Simulation summary

crystal  space group  case  functional  remark  result
La2Ni3P4  P-4m2  Co_Ni (site 3 of 3), substitution level 1/12  PBEsol  -  ΔE_sub 0.3 eV
SrYZn2Ga2 (11-20) surface  P-3m1  film thickness 6.7 Å  r2SCAN+SOC  doubtful: it includes the strain energy of another functional's geometry  γ_surf 1.2 J/m2
HfTiV2O8  Imm2  neutral V vacancy (site 1 of 2), 36-atom cell  PBEsol  -  average DOS within approximately ±0.4 eV of the Fermi level 0.236 states/eV per atom; spin polarization around the Fermi energy 34.20 %; total magnetization of the cell 0.996 μ_B; largest on-site spin moment 0.312 μ_B
Cs2TaF2Br4 (110) surface  C2/m  film thickness 18.3 Å  BEEF-vdW  -  average DOS within approximately ±0.2 eV of the Fermi level 0.552 states/eV per atom
MgPd3Cu2  -  film with its surfaces parallel to the (10-10) planes, approx. thickness: 7 Å, orientation: {211} (parent cubic basis), substitution: Ag for outermost Cu  r2SCAN  -  average DOS within approximately ±0.2 eV of the Fermi level 0.272 states/eV per atom
Ti3VSi2Ge2  Pmmm  neutral Va_Si, 32-atom host supercell  PBEsol  -  average DOS within approximately ±0.4 eV of the Fermi level 0.755 states/eV per atom
Sc5GeTe5  C2/m  -  PBEsol  -  B0 58 GPa
SrMoF6 (110) surface  I4/m  film thickness 4.3 Å  SevenNet-0 (machine-learned potential)  -  γ_surf 0.3 J/m2